{"formula": "AlN, layered hexagonal, buckling suppressed by constraint, Sc dopant on 8.33% of cation sites", "case": "clamped to the wurtzite phase's (0001) plane at +1% biaxial strain, one quasi-random Al44Sc4N48 cell", "xc": "r2SCAN+rVV10", "remark": "not checked against measurements", "lattice parameter a [Å]": 3.173, "unit-cell parameter c [Å]": 4.366}
{"formula": "NaCl-type Al0.75Sc0.25N with Gd substituting 8.33% of the cations", "case": "stress-free, one quasi-random Al32Sc12Gd4N48 cell", "xc": "DFT (PBEsol)", "remark": "not checked against measurements", "lattice parameter a [Å]": 4.270}
{"formula": "Ba-substituted perovskite SrTiO3 (5 Ba on Sr sites per 8 formula units)", "case": "one quasi-random cell, stress-free, space group Cm, pseudocubic axes a ≤ b ≤ c", "xc": "DFT (LDA)", "remark": "not checked against measurements", "lattice parameter a [Å]": 3.910, "lattice parameter b [Å]": 3.914, "c-axis length [Å]": 3.914, "volume per f.u. [Å³]": 59.90, "avg. ∠M–X–M (X = anion linking MX₆ octahedra) [deg]": 175.4, "largest cell-angle deviation Δθ_max from 90° [deg]": 0.1}
{"formula": "wurtzite AlN with In on 8.33% of the cation sites", "case": "(0001) film at +3% biaxial strain, one quasi-random Al44In4N48 cell", "xc": "DFT (r2SCAN)", "remark": "not checked against measurements", "lattice parameter a [Å]": 3.236, "unit-cell parameter c [Å]": 4.952}